First-principles data

Task: estimate the PET-MAD-S 1.6 (machine-learned potential) result for RhLa2 [R-3m, no. 166] (under biaxial strain of -1.6% in the (0001) plane).
Answer: atomic volume 31.1 A^3/atom

Task: estimate the PBEsol+SOC result for Al2Rh3Fe [P4/mmm, no. 123].
Answer: magnetic moment per atom 0.69 μ_B/atom

Task: estimate the MEAM (force field) result for Pt [Fm-3m] (+1% uniaxial strain along [001]).
Answer: E(ε) − E(0) 0.701 meV per atom and longitudinal stress in uniaxial tension (+) or compression (−) 1.514 GPa

Q: What does PBEsol give for Cd2Rh3Sb [P-3m1, no. 164]?
A: The minimum optical phonon frequency ω_min at the Γ point (imaginary modes negative) is 84.84 1/cm.

Task: estimate the PBEsol result for NaAlS2 [R3m].
Answer: compression modulus 63 GPa

Task: estimate the PBEsol result for Al3Ni2Ta [P4/mmm, no. 123].
Answer: DOS within ~0.4 eV of E_F 0.417 states/eV per atom

Q: What does r2SCAN give for Mo3WNb [Cmcm, no. 63]?
A: The DOS within ~0.4 eV of E_F is 0.448 states/eV per atom and the maximum zone-centre phonon frequency ω_max of the modelled cell is 264.6 1/cm.

Q: What does HSE12 give for Ga2Al3PAs4 [Imm2, no. 44]?
A: The theoretical VBM–CBM gap is 2.28 eV.

Q: What does r2SCAN give for La6Sb3Se2S [C2/m, no. 12] (uniaxial strain ∥ [010]: +3%)?
A: The minimum optical phonon frequency ω_min at the Γ point (imaginary modes negative) is 53.04 1/cm.

Q: What does PBEsol give for Al2BaTe2Se2 [Pnc2, no. 30]?
A: The compression modulus is 27 GPa.

Task: estimate the PET-OMat-S (machine-learned potential) result for InMg8 [I4/mmm, no. 139] (remark: without LO-TO splitting).
Answer: highest-frequency Γ mode without LO–TO splitting 217 1/cm

Q: What does HSE06 give for Sr2FeO2F2 [I4/mmm] (remark: without LO-TO splitting)?
A: The highest-frequency Γ mode without LO–TO splitting is 484 1/cm.

Task: estimate the r2SCAN result for germanium diphosphide (GeP2) [Pa-3, no. 205].
Answer: density 4.218 g/cm^3, average nearest-neighbour interatomic distance 2.257 Å, length of lattice vector a 5.962 Å and avg. NN distance at the Ge site (6 neighbors) 2.521 Å

Q: What does PET-MAD-S 1.6 (machine-learned potential) give for CdMg4O5 [C2/m, no. 12]?
A: The compression modulus is 150 GPa.

Q: What does PBEsol give for YPd2ZnGa2 [P-3m1]?
A: The compression modulus is 107 GPa.

Q: What does HSE06 give for InAgPdAu [Pmmm, no. 47]?
A: The atomic volume is 17.5 A^3/atom.

Q: What does r2SCAN give for GaAuTe2 [I-42d, no. 122] (using the AuInTe2 cell parameters)?
A: The minimum optical phonon frequency ω_min at the Γ point (imaginary modes negative) is 16.88 1/cm.

Q: What does PET-MAD-S 1.6 (machine-learned potential) give for Zn3PbSe2STe [Cm, no. 8]?
A: The minimum optical phonon frequency ω_min at the Γ point (imaginary modes negative) is 55.16 1/cm.

Task: estimate the LDA result for Ti2AgH2 [I4/mmm].
Answer: DOS within ~0.2 eV of E_F 0.646 states/eV per atom

Task: estimate the Stillinger-Weber (force field) result for Hg4SSeTe2 [Amm2, no. 38].
Answer: minimum optical phonon frequency ω_min at the Γ point (imaginary modes negative) 39.91 1/cm

Task: estimate the PBEsol result for GaLi2F5 [P4/mmm, no. 123].
Answer: minimum optical phonon frequency ω_min at the Γ point (imaginary modes negative) -278.3 1/cm, average electronic part of the relative permittivity 1.961, n_avg (long-wavelength limit, mean over directions) 1.400 and birefringence Δn (n_e − n_o) 0.031

Q: What does PBEsol give for L10 CuAu [P4/mmm, no. 123] (uniaxial strain ∥ [001]: -0.8%) (remark: without LO-TO splitting)?
A: The highest-frequency Γ mode without LO–TO splitting is 204 1/cm.

Task: estimate the LDA result for InAl2P3 [P6_322, no. 182] (under biaxial strain of -1.2% in the (10-10) plane).
Answer: DOS within ~0.4 eV of E_F 0.304 states/eV per atom

Task: estimate the PBEsol result for Ti2Ta2CN [P-3m1, no. 164].
Answer: E_f -1.02 eV atom⁻¹

Q: What does LDA give for V2MoS6 [R-3, no. 148] (uniaxial strain ∥ [11-20]: +0.8%)?
A: The DOS within ~0.2 eV of E_F is 0.569 states/eV per atom, the E(ε) − E(0) is 0.765 meV per atom and the longitudinal stress in uniaxial tension (+) or compression (−) is 1.476 GPa.

Task: estimate the LDA result for IrW [P4/nmm, no. 129].
Answer: DOS within ~0.2 eV of E_F 0.689 states/eV per atom

Task: estimate the HSE06+BSE result for GaLi2BS4 [I-4, no. 82] (using the Li2ScBS4 cell parameters).
Answer: electron–hole binding energy of the lowest direct excitonic state 0.639 eV, E_opt (first bright exciton) 3.974 eV and 589 nm refractive index with excitonic contributions included 2.428

Task: estimate the PBEsol result for Be3HgS3Se [R3m, no. 160].
Answer: Debye temperature derived from elastic moduli 376.7 K

Task: estimate the r2SCAN-L result for AuK2F [R-3m, no. 166].
Answer: E_f -1.51 eV atom⁻¹

Task: estimate the PET-OMAD-S (machine-learned potential) result for AlGaRu2 [Fm-3m, no. 225] (remark: without LO-TO splitting).
Answer: highest-frequency Γ mode without LO–TO splitting 320 1/cm

Q: What does r2SCAN give for TiZr2SiO8 [C222, no. 21]?
A: The theoretical direct band gap is 3.000 eV.

Q: What does LAK give for W6SiAs [Pm-3] (on the lattice of V6SiAs)?
A: The theoretical VBM–CBM gap is 0.00 eV.